* hexagonal YCrGe₃ (P6₃/mmc, No. 194): DFT (r2SCAN) (remark: metallic, and in good metals electrons carry most of the heat) K/G 1.92, speed of longitudinal sound waves 4.75 km/s, transverse acoustic velocity 2.63 km/s, average acoustic velocity 2.93 km/s, Θ_D 330 K, minimal lattice thermal conductivity (k_min) 0.80 W/m-K
* hexagonal Ti₂V₃Ru (P6₃/mmc, No. 194): DFT (r2SCAN) (remark: metallic, and in good metals electrons carry most of the heat) K/G 2.52, speed of longitudinal sound waves 6.63 km/s, transverse acoustic velocity 3.38 km/s, average acoustic velocity 3.78 km/s, Θ_D 459 K, minimal lattice thermal conductivity (k_min) 1.2 W/m-K
* monoclinic C₁₀H₁₆Ag₂Br₄N₄ (P2₁/c, No. 14): r²SCAN+rVV10 K/G 2.92, speed of longitudinal sound waves 2.92 km/s, transverse acoustic velocity 1.41 km/s, average acoustic velocity 1.59 km/s, Θ_D 206 K, minimal lattice thermal conductivity (k_min) 0.61 W/m-K
* tetragonal Pd₆AgSn (P4/mmm, No. 123): DFT (r2SCAN) (remark: metallic, and in good metals electrons carry most of the heat) K/G 4.19, speed of longitudinal sound waves 4.32 km/s, transverse acoustic velocity 1.84 km/s, average acoustic velocity 2.08 km/s, Θ_D 247 K, minimal lattice thermal conductivity (k_min) 0.71 W/m-K